Simulation summary

1. the gas-phase reaction FeF3 → FeF2 + F: a collision-limit estimate on ωB97M-V//PBE0-D3(BJ) (remark: not checked against measurements; unsure, as CCSD(T) disagrees) maximum possible log10 k∞ at 200 °C, k∞ in s⁻¹ -20.0, maximum possible log10 k∞ at 300 °C, k∞ in s⁻¹ -13.7, maximum possible log10 k∞ at 400 °C, k∞ in s⁻¹ -9.3
2. the midpoint of the slip by 1/3[1-100] on (0001) in a random hcp Ru0.917Ta0.083 alloy, without segregation: r2SCAN (remark: rough) fault-normal expansion 0.10 angstrom
3. the gas-phase dissociation SnH3(vinyl)⁺ (rearranged) → SnH2(vinyl)⁺ + H: ωB97M-V//ωB97X-D3(BJ) (remark: not checked against measurements) D(0 K) 2.44 eV
4. 5-layer stack of MoS2 in AbA BcB CbC AcA CbC stacking, sites lettered from the bottom, anions in capitals: r2SCAN+rVV10 perpendicular separation of neighbouring atomic planes across the gap between layers 1 and 2 from the bottom 3.099 angstrom, perpendicular separation of neighbouring atomic planes across the gap between layers 2 and 3 from the bottom 3.110 angstrom, perpendicular separation of neighbouring atomic planes across the gap between layers 3 and 4 from the bottom 3.092 angstrom, perpendicular separation of neighbouring atomic planes across the gap between layers 4 and 5 from the bottom 3.101 angstrom
5. ZrRu3C in Pm-3m, r2SCAN structure: r2SCAN + Boltzmann transport with a constant relaxation time (remark: this method missed its lab check on Hall coefficients for a constant mean free path; the mean Hall coefficient's sign depends on the scattering that is assumed) ordinary RH at 295 K (low-field limit, negative if electron-like) 2.04 ×10⁻¹⁰ m³/C
6. the aqueous equilibrium [BiF4(H2O)]⁻ + F⁻ ⇌ [BiF5]²⁻ + H2O: ωB97M-V/SMD//B3LYP-D4 with no outer waters (remark: this method missed its lab check; the method's mean absolute error on like measurements is 8.1 log units) binding constant expressed as log10 K at 25 °C 8.6, standard Gibbs free energy change for the reaction at 25 °C -49.0 kJ mol⁻¹
7. ordered Hf0.5Zr0.5O2 in Pc, interstitial H atom neighboring an interstitial H atom, polar orthorhombic phase, Hf and Zr in alternate (001) planes, charge 0, C1 symmetry, local vibrational mode: the 2nd highest of 4, a rattling of H2 mixed with its rotation, which is far from harmonic: PBEsol at r2SCAN's lattice wave number within the harmonic approximation 1177 1/cm
8. gallium mononitride in P63mc, ordered alloy formed by replacing 1 out of every 8 N atoms with Si, wurtzite structure, neutral Ga8N7Si cell of symmetry P3m1, in tension along [0001], other stresses relaxed: RPBE σ_true at 9.3% tensile strain 16.2 GPa, σ_true at 9.6% tensile strain 16.2 GPa, σ_true at 10% tensile strain 14.9 GPa
9. B1 magnesium monoxide, interstitial H atom neighboring a vacant O site, charge +1, Oh symmetry: PBEsol at r2SCAN's lattice (remark: the H fills the vacancy) average distance between the defect H atom and 6 neighboring Mg atoms 2.197 angstrom
10. amorphous oxide with a metal composition of In:Ga:Zn = 2:3:1, O atom (bonded to 1 In and 2 Ga; 3.54 Å from the defect) at an O vacancy holding one H (charge +1; as H on metal; the missing O was bonded to 1 In and 2 Ga; nearest metals Ga at 2.0 Å, In at 2.0 Å, Ga at 2.4 Å, Ga at 3.5 Å and Zn at 3.5 Å): HSE06 on r2SCAN geometries (remark: such values missed their lab check; a learned potential made the glass) NQCC C_Q for ¹⁷O 3.62 MHz
11. gas-phase reaction Ru(dmbd)(CO)2 + C6H5OH → RuH(OC6H5)(dmbd)(CO)2, second reactant: a molecular model of a phenolic hydroxyl; surface modeled: an oxidised carbon mask, or a resist; dmbd: 2,3-dimethylbutadiene: transition-state theory with Eckart tunneling on ωB97M-V//ωB97X-D3(BJ) (remark: not checked against measurements; part of the path wasn't followed, so the barrier may be higher) log10 k_HPL at 100 °C (k in cm³/molecule/s) -25.6, log10 k_HPL at 200 °C (k in cm³/molecule/s) -23.7, log10 k_HPL at 300 °C (k in cm³/molecule/s) -22.4, log10 k_HPL at 400 °C (k in cm³/molecule/s) -21.5
12. gas-phase reaction ZrF4 + H2S → ZrF3(SH) + HF: transition-state theory on PBE0-D3(BJ) (remark: not checked against measurements; the saddle lies below the separated products; the barrier from the reactants' complex may be much higher) log10 of the pseudo-first-order rate constant in s⁻¹ at 100 Pa of co-reactant and 200 °C -1.9, log10 of the pseudo-first-order rate constant in s⁻¹ at 100 Pa of co-reactant and 300 °C -1.0, log10 of the pseudo-first-order rate constant in s⁻¹ at 100 Pa of co-reactant and 400 °C -0.3
13. amorphous InGaZnO4 quenched at 270 K/ps, Ga atom (bonded to 5 O; 3.77 Å from the defect) at an O vacancy holding two H (charge +2; as one H on metal and a hydroxyl; the missing O was bonded to 3 Zn; nearest metals Zn at 1.8 Å, Zn at 2.2 Å, Zn at 2.5 Å, Zn at 3.2 Å and In at 3.7 Å): LAK on r2SCAN geometries (remark: such values missed their lab check; a learned potential made the glass) ⁷¹Ga C_Q -27.5 MHz
14. electron-induced dipolar dissociation of gaseous TiF(OH)2 into TiF(OH)⁺ and OH⁻: ωB97M-V//ωB97X-D3(BJ) (remark: not checked against measurements) thermochemical threshold Eth(0 K) 10.65 eV
15. m-hafnium dioxide, O self-interstitial neighboring a Si atom occupying a Hf lattice site, in its lowest form at each charge: HSE06 (remark: not checked against measurements) relaxation volume of the defect with charge 0 5.2 Å3, strain derivative of the formation energy in charge state 0 under tensile biaxial strain in the (001) plane 22 meV/%, formation energy change per unit tensile strain under [100] uniaxial stress, defect charge 0 30 meV/%
16. gaseous Hf(OMe)4(OH2), name: aquatetramethoxohafnium: ωB97X-D3(BJ) Hirshfeld charge on Hf 0.80 e, least positive Hirshfeld partial charge on a methoxide ligand -0.25 e, max. Hirshfeld charge per OMe ligand -0.21 e, Hirshfeld charge on the aqua ligand 0.16 e
17. wurtzite CoO(0001) with 5.7 bridging OH per nm² (a model of cobalt's native oxide), MoCl5 adsorbed on a full inhibitor layer of acetylacetone (enol) (bound by Hacac + OH* → C5H7O2* + H2O; 2.8 per nm²), less one molecule per cell,, 1.40 nm² cell: transition-state theory on HSE06-D3(BJ)//r2SCAN+rVV10 (remark: not checked against measurements; a surface atom is drawn up, over an unknown barrier; its electronic state is in doubt; with estimated vibrations) Arrhenius activation energy of molecular desorption at 400 °C 4.91 eV, lg(k_des/s⁻¹), molecular desorption, T = 250 °C -29.6, lg(k_des/s⁻¹), molecular desorption, T = 400 °C -19.1, lg(k_des/s⁻¹), molecular desorption, T = 550 °C -12.4
18. adsorbed acac layer on Ni/Si-terminated NiSi(111), 1.54 nm² cell, acac: acetylacetonate: RPBE//rev-vdW-DF2 (remark: not checked against measurements; a forced packing, past saturation) adlayer formation energy per adsorbate at 3.2 nm⁻², from CH4(g), H2O(g) and H2(g) 6.29 eV
19. the gas-phase reaction [ZnMe(SH)]2 → 2 ZnMe(SH): a collision-limit estimate on r2SCAN-D4//PBE0-D3(BJ) (remark: not checked against measurements) maximum possible log10 k∞ at 200 °C, k∞ in s⁻¹ 9.6, maximum possible log10 k∞ at 300 °C, k∞ in s⁻¹ 11.1, maximum possible log10 k∞ at 400 °C, k∞ in s⁻¹ 12.2
20. gaseous MoO2(acac), name: (acetylacetonato)dioxomolybdenum: ωB97M-V without VV10//ωB97X-D3(BJ) (remark: not checked against measurements) isotropic static electronic polarizability 16.8 Å3
21. the gas-phase dissociative ionization e⁻ + SiI(OMe) → SiI + OCH3⁺ (rearranged) + 2 e⁻: ωB97M-V//ωB97X-D3(BJ) (remark: not checked against measurements) thermochemical threshold Eth(0 K) 11.88 eV
22. gas-phase ion-pair dissociation e⁻ + PCl2 → PCl⁺ + Cl⁻ + e⁻: r2SCAN-D4//ωB97X-D3(BJ) (remark: not checked against measurements) thermochemical threshold Eth(0 K) 9.12 eV
23. gaseous RhF3, name: rhodium trifluoride: B2GP-PLYP-D3(BJ)//ωB97X-D3(BJ) (remark: the singlet is spin-contaminated, so the true gap is probably about twice this) ΔE_elec(singlet − triplet) 0.40 eV
24. CH2NC* → CHNC* + H* on Ni(111): rev-vdW-DF2 (remark: not checked against measurements) reaction energy relative to isolated adsorbed species, without coadsorbate interactions 0.15 eV